Computed values

We ran DFT-r2SCAN on a neutral V vacancy in VNbC2 (P-6m2) (36-atom cell, from the pure elements) (remark: doubtful: it includes the strain energy of another functional's geometry) and found that its energy of formation is 4.90 eV.

We ran DFT-PBE on FeSi-type manganese silicide (001) (9.0 Å film) and found that its γ_surf is 2.04 J/m2.

We ran rev-vdW-DF2 on a 2D sheet of ordered SnSe0.25S0.75 (Pm) (2 layers) (remark: doubtful) and found that its conduction band minimum below the vacuum level is 3.66 eV.

When ordered Sc0.5Al0.5N (110) (P4/mmm) (6.4 Å film) is calculated with DFT-PBE, the calculated band gap is 1.29 eV.

When a neutral phosphorus-site vacancy (V(P)) (site 4 of 6) in Ga2AlP3 (P3m1) (36-atom cell) is calculated with DFT-PBEsol (remark: doubtful), the total spin moment per cell is 0.250 μB and the max. atomic spin moment ms is 0.023 μB.

We ran DFT-PBEsol on Au substituting for Pd (next to 2 Pd, 2 Pt and 6 Si) in PtPd2NiSi4 (Pm) (12.5% Au) and found that its N(E) within ~0.4 eV of EF is 0.299 states/eV per atom.

When Cd3HgZnTe5 (11-20) (R3m) (6.9 Å film) is calculated with DFT-PBE, the mean NN distance is 2.768 angstrom, the z_max − z_min of the slab's atomic positions is 5.116 angstrom and the minimum atomic pair distance r_min is 2.620 angstrom.

When SbVS4 (P2/m) is calculated with DFT (LDA) (remark: doubtful), the mean atomic volume is 19.1 Å³ per atom.